Within CAM-B3LYP, P_{S} in Cs2NbSBr5 (I4mm) (1 in every 4 substituted) (remark: doubtful) is found to have a theoretical largest energy gap near the Fermi level of 3.939 eV.
Within r²SCAN+SOC, a neutral H interstitial in YbAl2Si2 (P-3m1) (30-atom cell) (remark: doubtful: the average over energy may be far from the value at the Fermi level itself, and can even change the other way) is found to have a N(E) within ~0.4 eV of E_F of 1.926 states/eV per atom.
The (001) surface of BaIn4Ge2 (P42/mnm) (8.9 Å film) was studied in GGA-PBEsol, where its surface formation energy equals 0.53 J m⁻².
A (11-20) slab of ScS (scandium monosulfide) (P6_3/mmc) (7.2 Å slab) was studied in GGA-PBEsol, where its surface formation energy equals 1.25 J m⁻².
A (11-20) film of Zr4CSb2As (ca. 7 Å thick) was studied in HSE, where its WF equals 3.99 eV.
Within GGA-PBEsol, KNa7O4 (P3m1) is found to have a ΔE_f of -1.07 eV per atom.
Within GGA-PBEsol, the (111) surface of Fe3Ge (Pm-3m) (8.3 Å film) is found to have a WF of 4.79 eV.
Within r²SCAN, perovskite CaMoO3 is found to have a N(E) within ~0.4 eV of E_F of 0.502 states/eV per atom.